Calculated properties

## Al2CS (space group P-4m2), zinc at the aluminum position (Zn_Al), 1 in 16
r2SCAN meta-GGA results
remark: doubtful
substitution energy E_sub: 2.60 eV

## Ti3MoAl2 (space group Cmmm)
optPBE-vdW results
remark: doubtful: it includes the strain energy of another functional's geometry
ΔE_f: -0.37 eV atom⁻¹

## (100) Ga6Mg2Ba surface (space group Immm), 8.6 Å film
r2SCAN meta-GGA results
calculated band gap: 0.00 eV

## Pd4GeSi3 (space group Pm), Sn substituting for Si (site 3 of 3), 1 in 12
r2SCAN meta-GGA results
lattice constant a: 5.719 Å
cell parameter along the b axis: 3.470 Å
lattice parameter c: 6.210 Å
mean distance between the dopant and its 8 nearest neighbours: 2.741 Å
relative variation of the volume per atom: 1.964 %

## (100) GaPd2BaSb surface (space group P4/nmm), 9.3 Å film
DFT-LDA results
work function Φ: 3.47 eV

## (11-20) CrCdTlCl6 surface (space group P312), 6.5 Å film
r2SCAN meta-GGA results
specific surface energy: 0.24 J/m²

## Ge3Si2 (space group Imm2), P substituting for Si (site 2 of 4), 1 in 20
r2SCAN meta-GGA results
lattice constant a: 3.935 Å
cell parameter along the b axis: 3.936 Å
lattice parameter c: 27.84 Å
mean distance between the dopant and its 4 nearest neighbours: 2.411 Å
relative variation of the volume per atom: -0.286 %

## TiV2Ir (space group P42/mmc)
N12 results
near-Fermi-level density of states (DOS, window half-width ≈ 0.4 eV): 0.914 states/eV per atom